Calculated properties

The (112̄0) surface of ordered PbSe₀.₅Te₀.₅ (#166) (9.0 Å slab) was studied in LAK (remark: doubtful: it includes the strain energy of another functional's geometry), where its surface energy equals 0.2 J/m².
Within r2SCAN meta-GGA, the (010) surface of titanium platinum silicide (TiPtSi) (#62) (5.7 Å slab) (remark: doubtful: it includes the strain energy of another functional's geometry) is found to have a surface energy of 2.4 J/m².
The (010) surface of ordered Hf₀.₅Zr₀.₅O₂ (#59) (7.1 Å slab) was studied in DFT (PBEsol), where its surface energy equals 1.1 J/m².
Within MACE-MPA-0+D3(BJ) (machine-learned potential), the (100) surface of K4IrO4 (I4/m) (15.6 Å film) is found to have a surface energy of 0.7 J/m².
Within RPBE, the (110) surface of ordered Al₀.₅In₀.₅N (#123) (8.8 Å slab) (remark: doubtful: it includes the strain energy of another functional's geometry) is found to have a surface energy of 0.3 J/m².
Within r2SCAN meta-GGA, the (110) surface of chalcopyrite silver aluminum diselenide (10.7 Å slab) is found to have a surface energy of 0.4 J/m².
The (112̄0) surface of In₂GaPAs₂ (#156) (8.3 Å slab) was studied in MACE-MPA-0 (machine-learned potential), where its surface energy equals 0.5 J/m².
Within DFT (PBE), the (112̄0) surface of Si₂CGe (#160) (7.1 Å slab) is found to have a surface energy of 1.1 J/m².
Within r2SCAN meta-GGA, the (110) surface of RuIrGeSi (#99) (6.2 Å slab) is found to have a surface energy of 1.3 J/m².
The (110) surface of La-Ag compound LaAg₂ (#74) (8.0 Å slab) was studied in r²SCAN+SOC (remark: doubtful: it includes the strain energy of another functional's geometry), where its surface energy equals 1.0 J/m².
Within r2SCAN meta-GGA, the (11-20) surface of TiTaCN (R3m) (4.6 Å film) (remark: doubtful: it includes the strain energy of another functional's geometry) is found to have a surface energy of 3.3 J/m².
The (11-20) surface of In2AlAs2Sb (P3m1) (4.3 Å film) was studied in DFT (PBE) (remark: doubtful: it includes the strain energy of another functional's geometry), where its surface energy equals 0.3 J/m².
The (010) surface of Ti₂CN (#59) (6.4 Å slab) was studied in r2SCAN meta-GGA (remark: doubtful: it includes the strain energy of another functional's geometry), where its surface energy equals 1.6 J/m².
Within DFT (PBEsol), the (11-20) surface of HgZnSeTe (P3m1) (4.3 Å film) is found to have a surface energy of 0.1 J/m².
Within DFT (PBEsol), the (010) surface of GeSiO4 (Cmmm) (9.2 Å film) is found to have a surface energy of 1.3 J/m².
Within DFT-LDA, the (010) surface of ordered Ga₁.₅Al₁.₅As₁.₅Sb₀.₅Bi (#8) (19.2 Å slab) (remark: doubtful: it includes the strain energy of another functional's geometry) is found to have a surface energy of 0.6 J/m².
Within MS2, the (110) surface of magnesia (#216) (11.4 Å slab) (remark: doubtful: it includes the strain energy of another functional's geometry) is found to have a surface energy of 1.5 J/m². Experiment gives MgO (Fm-3m) a mean surface energy of 1 J/m² (298 K).
Within DFT (PBE), the (100) surface of tantalum niobium oxide (TaNbO₅) (#31) (9.6 Å slab) is found to have a surface energy of 0.7 J/m².
Within optB88-vdW, the (010) surface of ordered Hf₀.₅ZrTi₀.₅N (#38) (3.8 Å slab) (remark: doubtful: it includes the strain energy of another functional's geometry) is found to have a surface energy of 2.4 J/m².
Within DFT (PBE), the (112̄0) surface of w-indium(III) nitride (3.5 Å slab) (remark: doubtful: it includes the strain energy of another functional's geometry) is found to have a surface energy of 1.1 J/m².
Within DFT (PBE), the (100) surface of Mo2SiGe (P21) (9.9 Å film) is found to have a surface energy of 1.8 J/m².
The (112̄0) surface of TlAlPAs (#156) (6.2 Å slab) was studied in MACE-MPA-0 (machine-learned potential), where its surface energy equals 0.5 J/m².
The (10-10) surface of Cu2InGaO4 (P-3m1) (10.9 Å film) was studied in DFT (PBE) (remark: doubtful: it includes the strain energy of another functional's geometry), where its surface energy equals 0.6 J/m².
The (100) surface of tetragonal lanthanum dicarbide (#139) (3.9 Å slab) was studied in r²SCAN+D3(BJ) (remark: doubtful: it includes the strain energy of another functional's geometry), where its surface energy equals 1.2 J/m².
Within DFT-LDA, the (010) surface of Ni2Ge (Pnma) (5.7 Å film) (remark: doubtful: it includes the strain energy of another functional's geometry) is found to have a surface energy of 2.0 J/m².
Within PET-OMat-S (machine-learned potential), the (112̄0) surface of Pb₂CGe (#160) (9.9 Å slab) is found to have a surface energy of 0.7 J/m².
Within DFT (PBE), the (10-10) surface of Al2NP (R-3m) (4.6 Å film) is found to have a surface energy of 0.5 J/m².
The (101̄0) surface of wurtzite indium(III) antimonide (#186) (15.7 Å slab) was studied in DFT-LDA, where its surface energy equals 0.4 J/m².
Within PW91, the (001) surface of OsSe2 (Pa-3) (5.9 Å film) (remark: doubtful: it includes the strain energy of another functional's geometry) is found to have a surface energy of 1.1 J/m².
Within MACE-MPA-0 (machine-learned potential), the (112̄0) surface of vanadium cobalt nickel silicide (VCoNiSi₃) (#160) (5.7 Å slab) is found to have a surface energy of 1.7 J/m².
The (10-10) surface of LaScO3 (P63/mmc) (12.9 Å film) was studied in MACE-MPA-0 (machine-learned potential), where its surface energy equals 0.7 J/m².
Within DFT (PBEsol), the (112̄0) surface of zirconium tungsten nitride (ZrWN₂) (#187) (3.6 Å slab) is found to have a surface energy of 1.5 J/m².